Computed values

Pb4SnSe2Te3 (I4mm) | r2SCAN | theoretical minimum direct energy gap 0.426 eV
Na4GaCl5 (C2/m), under biaxial strain of +2% in the (001) plane, other dimensions fixed | r2SCAN | hole effective mass (harmonic mean over directions) 2.368 m_e | total energy per atom referenced to zero strain 2.733 meV per atom | ⟨σ∥⟩ (tension positive) 1.151 GPa
Ag8Sn3 (C2/m) | MS0 | average DOS within approximately ±0.4 eV of the Fermi level 0.294 states/eV per atom
KInI3 (R-3) | SCAN | average volume per atom 44 Å^3/atom
HfPtS4 (C2/m) | vdW-DF-cx | CBM effective mass 0.37 m_e
Ga3Al5P7As (R3m) | PBEsol | hole effective mass (harmonic mean over directions) 0.359 m_e
CoPd5 (P-62m), spins parallel | TM | total magnetic moment per atom 0.7 Bohr magnetons per atom
MgMnSe2 (P4/mmm) | MACE-MPA-0 (machine-learned potential) (remark: not the ground state) | average volume per atom 21 Å^3/atom